Computed values

orthorhombic SrCuO₂
functional: r2SCAN
d_max from Sr to its first coordination shell: 2.671 Å

orthorhombic SrPd₅Ga₂ (Immm)
functional: r2SCAN
d_max from Sr to its first coordination shell: 3.987 Å

orthorhombic SrAu₂SnSe₄ (I222), at 2 GPa
functional: r2SCAN
d_max from Sr to its first coordination shell: 3.163 Å
(V − V_0)/V_0: -6.481 %

BaSrRu2O6 (Imm2), +0.75% uniaxial strain along [001]
functional: r2SCAN
d_max from Sr to its first coordination shell: 3.132 Å
avg. transverse strain ε_T: -0.228 %